Calculated properties

Calculations on I-42m Cu2ZnGeS4(110) on F-43m CdS(110) with r²SCAN+rVV10 yield a work of separation of 0.84 J m⁻², a minimum atom–atom distance between film and substrate of 2.17 Å and an interface dipole potential of -0.15 eV.

With r²SCAN+rVV10, we obtain for the Cmcm ScGe(010)/Pnma CaSnO₃(001) interface a minimum atom–atom distance between film and substrate of 1.91 Å and an interface dipole potential of -0.57 eV.

Calculations on P63/mmc V2AlC(0001) on R3m MoS2(0001) with r²SCAN+rVV10 with HSE06 band edges (remark: this method failed a lab check: a barrier's change between two metals on one substrate) yield an n-type Schottky barrier of 0.69 eV and a p-type Schottky barrier of 0.72 eV.

With r²SCAN+rVV10, we obtain for the P6₃/mmc MnBi(101̄0)/Pm3̄m Ti₃AlN(110) interface a work of separation of 2.77 J m⁻², a minimum atom–atom distance between film and substrate of 2.83 Å and a contact potential difference Φ(MnBi) − Φ(Ti₃AlN) of 0.94 eV.

With r2SCAN, we obtain for MoSe₂ monolayer with an a-Hf₀.₉Si₀.₁O₂ overlayer (remark: a learned potential made the glass; this method failed its lab check) an insulator density of 8.129 g/cm^3 and an insulator's high-frequency relative permittivity ε∞ of 3.819.

Calculations on Cd₀.₄₃₇₅Mg₀.₅₆₂₅S₀.₂₅Se₀.₇₅/In₀.₅₆₂₅Al₀.₄₃₇₅As (substrate: InP(110)) with HSE06 + spin-orbit coupling yield a hole barrier from Cd₀.₄₃₇₅Mg₀.₅₆₂₅S₀.₂₅Se₀.₇₅ into In₀.₅₆₂₅Al₀.₄₃₇₅As of -1.291 eV, a theoretical band gap of Cd₀.₄₃₇₅Mg₀.₅₆₂₅S₀.₂₅Se₀.₇₅ of 2.573 eV and a theoretical band gap of In₀.₅₆₂₅Al₀.₄₃₇₅As of 1.299 eV.

Calculations on S in place of As at the interface of In0.25Ga0.75As on GaAs(001) (1.56×10¹⁴ per cm²) with r2SCAN yield an E_rel (As site, GaAs interior, main interface site = 0) of 0.15 eV, an energy on the As site in the eighth atomic layer of GaAs relative to the main interface site of 0.14 eV, an energy difference ΔE when replacing As in the fourth GaAs atomic layer, measured from the main interface site of 0.13 eV, an energy at the As site in the second atomic layer of GaAs relative to the main interface site of 0.12 eV, an energy with respect to the main interfacial site when replacing arsenic in the first atomic layer of In₀.₂₅Ga₀.₇₅As of 0.00 eV and an E_rel (As site, In₀.₂₅Ga₀.₇₅As interior, main interface site = 0) of -0.05 eV.

Calculations on PtBi in contact with 3C-SiC(001) with r²SCAN with HSE06 band edges (remark: this method failed its lab check) yield an n-type Schottky barrier of 0.79 eV and a p-type Schottky barrier of 1.44 eV.

With a dielectric-dependent hybrid + spin-orbit coupling, we obtain for Sr0.5Pb0.5HfO3/Ca0.5Pb0.5ZrO3 on KTaO3(001) (remark: this method failed a lab check: barrier for electrons) an electron barrier from Sr₀.₅Pb₀.₅HfO₃ into Ca₀.₅Pb₀.₅ZrO₃ of 0.795 eV.

Calculations on Si/Ge (substrate: Si(001)) with HSE06 + spin-orbit coupling yield an electron barrier from Si into Ge of 0.392 eV, a hole barrier from Si into Ge of -1.060 eV, a theoretical band gap of Si of 1.123 eV and a theoretical band gap of Ge of 0.455 eV. Experimentally, the interface of Ge with Si (amorphous) has a conduction band offset of 0.5 eV (Si's edge is the higher, film, a-Si/a-Ge, from optical gaps and measured zero valence offset). Experimentally, the interface of Si with Ge has a valence band offset of 0.83 eV (in size, film, Ge pseudomorphically strained on Si, X-ray photoelectron spectroscopy).

With r²SCAN+rVV10 with HSE06 band edges, we obtain for F4̄3m BAs(110) covered by F4̄3m VFeSb(110) a hole barrier from VFeSb into BAs of -0.54 eV and an electron barrier from BAs into VFeSb of -0.85 eV.

With HSE06 + spin-orbit coupling, we obtain for In₀.₅₆₂₅Al₀.₄₃₇₅P/In₀.₁₂₅Al₀.₅Ga₀.₃₇₅As (substrate: AlAs₀.₆₈₇₅P₀.₃₁₂₅(001)) an electron barrier from In₀.₅₆₂₅Al₀.₄₃₇₅P into In₀.₁₂₅Al₀.₅Ga₀.₃₇₅As of 0.115 eV, a hole barrier from In₀.₅₆₂₅Al₀.₄₃₇₅P into In₀.₁₂₅Al₀.₅Ga₀.₃₇₅As of -0.481 eV, a theoretical band gap of In₀.₅₆₂₅Al₀.₄₃₇₅P of 2.155 eV and a theoretical band gap of In₀.₁₂₅Al₀.₅Ga₀.₃₇₅As of 1.789 eV.

With r²SCAN+rVV10, we obtain for P4/nmm ZrSiS(001) on I4mm BaSrTi2O6(110) [perovskite (100)] a minimum atom–atom distance between film and substrate of 2.97 Å and an interface dipole potential of -0.15 eV.

With r²SCAN with HSE06 band edges, we obtain for NiP in contact with Ge(001) (remark: this method failed its lab check) an n-type Schottky barrier of 0.56 eV and a p-type Schottky barrier of 0.09 eV.

With r²SCAN+rVV10, we obtain for the I4₁/amd Mo₂N(001)/P4₂/mnm FeGa₃(001) interface (remark: this method failed a lab check: work of separation) a work of separation of 2.91 J m⁻².

With r²SCAN+rVV10, we obtain for the interface between Sr(111) and TaN-terminated ε-Fe2N-structured Ta₂N(101̄1) a work of separation of 1.81 J m⁻², a W_adh (upper limit 2 × metal surface energy) of 0.86 J m⁻², a contact angle of 0 degrees and an interfacial spacing d of 2.09 Å.